{"compound": "Na₄TlRh₃O₈", "space_group": "R3̄m", "method": "r2SCAN", "mean net atomic charge of Na from Bader analysis [e]": 0.87, "mean net atomic charge of Tl from Bader analysis [e]": 1.45, "mean net atomic charge of Rh from Bader analysis [e]": 1.28, "mean net atomic charge of O from Bader analysis [e]": -1.10}
{"compound": "ScFeSi", "space_group": "Pnma", "method": "r2SCAN", "mean net atomic charge of Sc from Bader analysis [e]": 1.52, "mean net atomic charge of Fe from Bader analysis [e]": -0.23, "mean net atomic charge of Si from Bader analysis [e]": -1.29}
{"compound": "AgScCr₂O₈·2H₂O", "space_group": "P1̄", "method": "r2SCAN", "average atomic basin volume of silver from Bader analysis [Å3]": 18.5, "average atomic basin volume of scandium from Bader analysis [Å3]": 8.4, "average atomic basin volume of chromium from Bader analysis [Å3]": 7.1, "average atomic basin volume of oxygen from Bader analysis [Å3]": 15.3, "average atomic basin volume of hydrogen from Bader analysis [Å3]": 1.6}
{"compound": "CaPd4As2", "space_group": "P42/mnm", "method": "r2SCAN", "palladium 4d occupation number per atom": 9.2, "Pd 4d-band center vs. EF (occupied states) [eV]": -3.21, "arsenic 4s occupation number per atom": 1.7, "As 4s-band center vs. EF (occupied states) [eV]": -11.85, "arsenic 4p occupation number per atom": 3.8, "As 4p-band center vs. EF (occupied states) [eV]": -4.20}
{"compound": "SrLa₅Bi₆", "space_group": "C2/m", "method": "r2SCAN+rVV10", "La–Bi nearest-neighbor distance [Å]": 3.27, "Sr–Bi nearest-neighbor distance [Å]": 3.38}
{"compound": "Cu₂NiSi", "space_group": "I4̄m2", "method": "r2SCAN", "plasma frequency ωp [eV]": 7.31, "Fermi-surface rms average of vF [×10⁵ m/s]": 7.62, "λ × ρ0 [×10⁻¹⁶ Ω m²]": 7.10, "smallest intraband plasma frequency [eV]": 7.05, "maximum plasma energy ħω_p [eV]": 7.81, "product of bulk resistivity and mean free path (ρ0λ) along the optimal axis [×10⁻¹⁶ Ω m²]": 6.60}
{"compound": "Y₃Ni₂Sn₂", "space_group": "Immm", "method": "r2SCAN", "Y-4d N(EF) per eV per Y atom": 0.44, "Ni-3d N(EF) per eV per Ni atom": 0.34, "Sn-5s N(EF) per eV per Sn atom": 0.011, "Sn-5p N(EF) per eV per Sn atom": 0.40}
{"compound": "Au₅Al₃", "space_group": "P4/mmm", "method": "r2SCAN", "electronic density of states at the Fermi level N(EF) [per eV per atom]": 0.23}
{"compound": "LiTlCdTe₂", "space_group": "C2/m", "method": "r2SCAN + spin-orbit coupling", "valence-band spin splitting [meV]": 0.00, "linear-in-k valence-band spin-splitting parameter [eV Å]": 0.00, "energy separation of the spin-split conduction bands [meV]": 0.00, "spin-splitting coefficient α for conduction electrons [eV Å]": 0.00}
{"compound": "CaPt₂Sb₂", "space_group": "P2₁/m", "method": "r2SCAN", "G-modulus [GPa]": 18.3, "modulus of elasticity in tension [GPa]": 51.6, "Poisson ratio": 0.41, "density [g/cc]": 9.84, "incompressibility K [GPa]": 96.3, "universal elastic anisotropy index": 0.93}
{"compound": "C₅H₄CuN₃O", "space_group": "Pnma", "method": "r2SCAN+rVV10 shifted to the HSE06 gap", "refractive index na at 589 nm": 2.03, "refractive index along the b axis at 589 nm": 2.96, "nc(589 nm)": 2.23}
{"compound": "YMnGa₄", "space_group": "Pmma", "method": "r2SCAN", "average atomic basin volume of yttrium from Bader analysis [Å3]": 16.3, "average atomic basin volume of manganese from Bader analysis [Å3]": 14.0, "average atomic basin volume of gallium from Bader analysis [Å3]": 18.9}
{"compound": "Rb₃RuO₅", "space_group": "P3₁21", "method": "r2SCAN", "mean atomic volume [Å³ per atom]": 19.2}
{"compound": "BaSrCa₂Ag₄", "space_group": "R3̄m", "method": "r2SCAN", "plasma frequency ωp [eV]": 4.09, "Fermi-surface rms average of vF [×10⁵ m/s]": 4.84, "λ × ρ0 [×10⁻¹⁶ Ω m²]": 15.4, "smallest intraband plasma frequency [eV]": 3.97, "maximum plasma energy ħω_p [eV]": 4.14, "product of bulk resistivity and mean free path (ρ0λ) along the optimal axis [×10⁻¹⁶ Ω m²]": 14.9}
{"compound": "Ni₆ZnAl", "space_group": "P4/mmm", "method": "r2SCAN", "CIE 1976 lightness": 85, "a* (CIELAB colour)": -1, "b* value": 3, "C* value in CIELAB color space": 4}
{"compound": "Cu₂BeSnSe₄", "space_group": "I4̄", "method": "r2SCAN shifted to the HSE06 gap", "calculated absorption onset energy minus bandgap [eV]": 0.03, "photon energy hν at the 10 per micron onset of direct absorption [eV]": 1.93, "589 nm absorption coefficient due to k-conserving transitions [per μm]": 24, "maximum theoretical PV efficiency for a 0.5-micrometer-thick absorber (direct absorption only) [%]": 31.9}
{"compound": "CaMgCu₁₇", "space_group": "R3m", "method": "r2SCAN", "mean atomic volume [Å³ per atom]": 13.2}
{"compound": "Rb2Ba6Sb5HO", "space_group": "I4/mcm", "method": "HSE06", "calculated VBM–CBM gap [eV]": 1.47}
{"compound": "NaRaTaSe4", "space_group": "P21/m", "method": "r2SCAN+rVV10", "zz component of the Na electric-field-gradient tensor in its principal axis system [×10²¹ V/m²]": 0.41, "asymmetry parameter η of the Na EFG tensor": 0.62, "abs(CQ) for Na [MHz]": 1.02, "highest NQR transition frequency for Na [MHz]": 0.542, "zz component of the Ra electric-field-gradient tensor in its principal axis system [×10²¹ V/m²]": -12.6, "asymmetry parameter η of the Ra EFG tensor": 0.01}
{"compound": "Li₄ScF₇", "space_group": "F4̄3m", "method": "r2SCAN", "energy distance from the lowest conduction band to the next [eV]": 0.00, "effective mass of holes [m₀]": 11, "density-of-states mass md* for holes [m₀]": 22, "effective valence band density of states (300 K) [cm⁻³]": 2.5e+21, "energy separation between the two highest valence bands [eV]": 0.00}
{"compound": "ZrRuRhGa", "space_group": "F4̄3m", "method": "r2SCAN", "C_abs/V of a small sphere in water (400–700 nm) [μm²/μm³]": 9.2, "C_abs/V of a small sphere in water (700–1350 nm) [μm²/μm³]": 3.4}
{"compound": "AgGa₈Al₂", "space_group": "P4/mmm", "method": "r2SCAN", "ε1 at 633 nm": -55, "imaginary part of the relative permittivity at 633 nm": 29}
{"compound": "UCuSn", "space_group": "P6₃/mmc", "method": "r2SCAN", "density of states at the Fermi energy including spin-orbit interaction [per eV per atom]": 0.44}
{"compound": "Na2MnTe3", "space_group": "C2/m", "method": "r2SCAN+rVV10", "zz component of the Mn electric-field-gradient tensor in its principal axis system [×10²¹ V/m²]": -0.40, "asymmetry parameter η of the Mn EFG tensor": 0.79, "abs(CQ) for Mn [MHz]": 3.18, "highest NQR transition frequency for Mn [MHz]": 0.872}